Computed values

## Hf₆Zn₄InPb (space group #139)
DFT (LDA) results
remark: doubtful: it includes the strain energy of another functional's geometry
mixing energy relative to Hf₃Zn₂In and Hf₃Zn₂Pb in the P4/mmm structure: -0.219 meV per atom